Calculated properties

Crystal & System & Method & Remark & min. Al-C bond distance [Å] & Longest Al–C bond length [Å] & Al-Cl bond distance [Å] & Closest Al–W contact distance to the surface [Å] & max. Al-W bond length (adsorbate-substrate) [Å] & Height along the surface normal, measured from the adsorbate-free slab's topmost heavy atom [Å] \\
\hline
clean W(110) & Al atom (bonded to 2 C and Cl, and to 3 W of the surface) of intact adsorbed AlMe2Cl, surface concentration Γ = 0.88 nm⁻² & r2SCAN+rVV10 & at best metastable, as a reacted form is lower & 1.96 & 2.04 & 2.33 & 2.74 & 2.97 & 2.3 \\